* Zn11In (space group No. 141): r2SCAN average Bader charge of Zn -0.03 e, average Bader charge of In 0.35 e
* CrSeCl (space group P3m1): r2SCAN+rVV10 average Bader charge of Cr 1.34 e, average Bader charge of Se -0.68 e, average Bader charge of Cl -0.66 e
* SrCaNi2 (space group No. 38): r2SCAN average Bader charge of Sr 1.21 e, average Bader charge of Ca 1.26 e, average Bader charge of Ni -1.23 e
* Mg2ZrCo9 (space group No. 166): r2SCAN average Bader charge of Mg 1.58 e, average Bader charge of Zr 1.63 e, average Bader charge of Co -0.53 e
* Sr2Pb2GdCu3O8 (space group No. 123): r2SCAN+U average Bader charge of Sr 1.62 e, average Bader charge of Pb 1.17 e, average Bader charge of Gd 2.14 e, average Bader charge of Cu 0.91 e, average Bader charge of O -1.30 e
* YMnSiN (space group P4/nmm): r2SCAN average Bader charge of Y 1.94 e, average Bader charge of Mn 0.13 e, average Bader charge of Si 0.11 e, average Bader charge of N -2.18 e
* In3Ga2Sn3 (space group Immm): r2SCAN average Bader charge of In 0.14 e, average Bader charge of Ga -0.09 e, average Bader charge of Sn -0.07 e
* Fe5Al (space group No. 65): r2SCAN average Bader charge of Fe -0.27 e, average Bader charge of Al 1.34 e